First-principles data

formula; case; theory; remark; bond length Br-Si [Å]; height above the adsorbate-free surface's top heavy atom [Å]
Ir(111) (clean surface); Br atom (bonded to Si) of intact adsorbed SiBr4, adsorbed at an areal density of 0.98/nm²; r2SCAN+rVV10; at best metastable, as a reacted form is lower; 2.29; 4.7